Computed values

MnFe₂Ni₈ (C2/m, no. 12)
functional: PBEsol
density of states within about 0.4 eV of the Fermi energy: 1.117 states/eV per atom
spin polarization near the Fermi level: -32.61 %
largest local spin magnetic moment μ_spin: 3.112 Bohr magnetons

Ag₇AuGa₂Sb (Cm, no. 8)
functional: r²SCAN+SOC
remark: doubtful: it includes the strain energy of another functional's geometry
heat of formation: 0.02 eV atom⁻¹

MgHf4Co5 (P4/mmm)
functional: LAK
remark: doubtful: it includes the strain energy of another functional's geometry
heat of formation: -0.04 eV atom⁻¹

ScSn₂TaO₆ (Fm3̄m, no. 225)
functional: r2SCAN
V/N: 13.4 Å^3/atom